Calculated properties

Q: What does r²SCAN+D3(BJ) give for neutral Re on the W site in NbW2ReSe8 (Imm2, orthorhombic) (24-atom simulation cell)?
A: The average nearest-neighbor outward relaxation at the defect site is -0.011 angstrom and the maximum host-atom displacement Δr_max is 0.092 angstrom.

Q: What does SevenNet-0 (machine-learned potential) give for Ti2RhC (R-3m, rhombohedral)?
A: The cell volume per atom is 13.2 A^3/atom.